First-principles data

r2SCAN predicts that Cu2Se5Sr2Zr (#12) has a mean phonon frequency of 127 cm-1, a Debye temperature of the mean phonon frequency of 243 K, a widest phonon gap of 0 cm-1, a zero point energy of 23.6 meV/atom and an isochoric specific heat at 298 K of 0.305 J/(g K).

r²SCAN+U and HSE06 gives NiO7P2Zn (#14) an electronic permittivity of 2.96, an ionic permittivity of 4.52, a refractive index of 1.72, a birefringence of 0.025, a reflectance below the gap of 0.070 and an electronic polarisability of 11.2 Å³ per formula unit.

r2SCAN gives MgZnS2 (Pmc21) (remark: signs depend on the cell's orientation) a Pockels coefficient (r33) of -0.41 pm/V, a Pockels coefficient (r42) of 0.32 pm/V, a Pockels coefficient (r13) of 0.30 pm/V, a Pockels coefficient (r23) of 0.25 pm/V and a Pockels coefficient (r51) of 0.24 pm/V.

r²SCAN+rVV10 gives S4SnTi (#12) (remark: has imaginary modes) a most imaginary phonon frequency of -103 cm-1.

r2SCAN gives N2OSr3Zn (#123) (evaluated at temperature T = 300 K) a median free path (heat carriers) of 24 nm, a median speed (heat carriers) of 2.6 km/s and a median lifetime (heat carriers) of 8.9 ps.

r²SCAN+U and HSE06 predicts that F5MoSr (#15) has a highest polar longitudinal frequency of 615 cm-1.

r²SCAN+U gives Co3V2O8 (cobalt orthovanadate) (#36) (evaluated at temperature T = 300 K) a frequency below which heat is carried in 100 nm grains (50%) of 81 cm-1 and a frequency below which heat is carried in 100 nm grains (90%) of 181 cm-1.

r²SCAN+rVV10 predicts that CdHgSe2 (#31) (evaluated at temperature T = 300 K) has a lattice thermal conductivity (a) of 0.67 W/(m K), a lattice thermal conductivity (b) of 0.48 W/(m K) and a lattice thermal conductivity (c) of 0.57 W/(m K).